zincblende gallium antimonide (No. 216), H_i, lowest-energy configuration for each charge state by DFT-r2SCAN (remark: not checked against measurements) -> lowest eigenvalue of the elastic dipole tensor in charge state +1, with the Fermi level at the VBM (positive for lattice expansion) 4.5 eV, intermediate principal component of the defect elastic dipole in charge state +1, Fermi energy at the valence-band maximum, positive for a defect that expands the host 4.5 eV, largest eigenvalue of the defect force-dipole tensor at charge +1, with the Fermi level at the valence band edge (positive when the defect expands the lattice) 6.9 eV
the gas-phase dissociation SbH2(iPr)⁻ → SbH(iPr) + H⁻ by ωB97M-V//ωB97X-D3(BJ) (remark: not checked against measurements; the ion is at best metastable) -> ΔE of dissociation at 0 K 1.35 eV
N_O in amorphous In-Zn oxide (In:Zn = 2:1), O site with d(O–Zn) = 1.98 Å and d(O–In) = 2.12, 2.12, 2.59 Å in the defect-free cell by DFT-r2SCAN (remark: a learned potential made the glass; not checked against measurements, and a related check on crystals missed; a single hole may be bound too weakly; one site in one model; in a larger cell the conduction band may take its electrons) -> effective Hubbard correlation energy U of the defect 0.38 eV
gaseous SeH(iPr)⁻, doublet, in loosely held pieces, anion of: hydrido(isopropyl)selenium by ωB97X-D3(BJ) (remark: the ion is at best metastable) -> shortest Se–H interatomic distance 1.470 Å
clean (110) surface of tungsten, reaction [S]* + SiH(NMe2)3 → NMe2* + [S]SiH(NMe2)2* (SiH(NMe2)3 = tris(dimethylamino)silane) at a full inhibitor layer of butanethiol (bound by BuSH → C4H9* + S* + ½ H2; 2.7 per nm²), 1.48 nm² periodic slab model by rev-vdW-DF2//r2SCAN+rVV10 (remark: not checked against measurements; an unconfirmed saddle) -> apparent barrier (transition state vs. separated reactants) 2.18 eV, activation energy E_a referenced to the adsorbed state 2.99 eV
the reaction Ru(C6H6)(chd)* → Ru(cyclo[CCHCHCHCHCH])(chd)* + H* on Ru(0001) precovered with 3.8 CO per nm², 1.59 nm² cell, chd: 1,3-cyclohexadiene by harmonic transition-state theory on RPBE//rev-vdW-DF2 -> log10 of the backward rate constant in site⁻¹ s⁻¹ at 300 °C and unit coverages -2.0
AlN(10-10) surface with every top-layer Al capped by one NH2 and every top-layer N capped by one H, reaction N-H* + AlCl3 → N-AlCl2* + HCl (first ligand exchange), 0.93 nm² simulation cell by transition-state theory on ωB97M-V//r2SCAN+rVV10 (remark: r2SCAN+rVV10 missed its lab check on barriers; the products lie above the transition state) -> log10[k(100 °C)/s⁻¹], starting from the adsorbed state 3.2, log10[k(200 °C)/s⁻¹], starting from the adsorbed state 5.3, log10[k(300 °C)/s⁻¹], starting from the adsorbed state 6.6, log10[k(400 °C)/s⁻¹], starting from the adsorbed state 7.6
monoclinic ZrO2 (P21/c), Cu on Zr's site, charge 0, spin 1/2, about C1 symmetry, nucleus: Zr with 7 O at 2.05 to 2.28 Å, 2.11 Å from the atom with the most spin by DD-PBE0 on HSE06 geometries -> spin density integrated over the atom's Voronoi cell -0.009 electrons